Mg2AuAlTe4 [I-42m], lattice parameters set to Mg2AgAlTe4 values
functional: vdW-DF3-opt2
theoretical smallest direct gap: 1.078 eV